DFT results

## La4FeOS6 [Cm]
DFT (r2SCAN) results
La phonon band center: 107 cm⁻¹
Fe phonon band center: 191 cm⁻¹
O phonon band center: 342 cm⁻¹
S phonon band center: 212 cm⁻¹

## GeS2Tl [Pnma]
r2SCAN+rVV10 results
Tl phonon band center: 41 cm⁻¹
Ge phonon band center: 181 cm⁻¹
S phonon band center: 221 cm⁻¹

## Cs2LiMnO4 [Cmc21]
r2SCAN+U results
Cs phonon band center: 66 cm⁻¹
Li phonon band center: 418 cm⁻¹
Mn phonon band center: 359 cm⁻¹
O phonon band center: 384 cm⁻¹

## CuGaS4Zn2 [I-42m]
DFT (r2SCAN) results
Cu phonon band center: 117 cm⁻¹
Zn phonon band center: 150 cm⁻¹
Ga phonon band center: 184 cm⁻¹
S phonon band center: 282 cm⁻¹

## orthorhombic Y2TiO5 [Pnma]
DFT (r2SCAN) results
Y phonon band center: 186 cm⁻¹
Ti phonon band center: 371 cm⁻¹
O phonon band center: 425 cm⁻¹

## L12 PdCu3 [Pm-3m]
DFT (r2SCAN) results
Pd phonon band center: 153 cm⁻¹
Cu phonon band center: 164 cm⁻¹

## delta-Ni3Ta
DFT (r2SCAN) results
Ta phonon band center: 133 cm⁻¹
Ni phonon band center: 206 cm⁻¹

## Cd2HgSeTe2 [Cmc21]
r2SCAN+rVV10 results
Hg phonon band center: 58 cm⁻¹
Cd phonon band center: 95 cm⁻¹
Te phonon band center: 108 cm⁻¹
Se phonon band center: 145 cm⁻¹

## magnesium indium sulfide [Fd-3m]
DFT (r2SCAN) results
Mg phonon band center: 245 cm⁻¹
In phonon band center: 118 cm⁻¹
S phonon band center: 241 cm⁻¹

## FLaO4Se [C2/m]
DFT (r2SCAN) results
La phonon band center: 136 cm⁻¹
Se phonon band center: 344 cm⁻¹
O phonon band center: 429 cm⁻¹
F phonon band center: 243 cm⁻¹

## alpha-Cl2Hg3S2
r2SCAN+rVV10 results
Hg phonon band center: 69 cm⁻¹
S phonon band center: 266 cm⁻¹
Cl phonon band center: 126 cm⁻¹

## AgCuIn2Te4 [I-42m]
r2SCAN+rVV10 results
Ag phonon band center: 81 cm⁻¹
Cu phonon band center: 125 cm⁻¹
In phonon band center: 114 cm⁻¹
Te phonon band center: 112 cm⁻¹